| crystal | system | method | remark | mean Z*aa(F) [e] | mean F BEC along b [e] | ⟨Z*cc⟩ of F [e] |
|---|---|---|---|---|---|---|
| Na/F co-doped CaTiO3 perovskite (1 Na replacing Ca and 1 F replacing O per 8 f.u.) | lowest arrangement found, stress-free, space group Pm, pseudocubic axes a ≤ b ≤ c | PBEsol on r2SCAN+rVV10 geometries | not checked against measurements | -1.13 | -2.67 | -1.10 |